Calculated properties

formula, space group, system, functional, remark, result
orthorhombic TiIr2NbO8, Cmmm, at 8 GPa, DFT (PBE), -, V/N 11 Å^3/atom
trigonal ordered Si1.5Sn0.5C, P3m1, -, PET-OMat-S (machine-learned potential), -, V/N 16 Å^3/atom
B2 CuPd, Pm-3m, -1% biaxial strain in the (001) plane, DFT (PBEsol), doubtful, electronic density of states near the Fermi level (within about 0.2 eV) 0.711 states/eV per atom
In4P3Sb, R3m, -, r2SCAN meta-GGA, -, wavenumber of the lowest-lying optical phonon at the Brillouin zone centre (negative if imaginary) 31.60 cm-1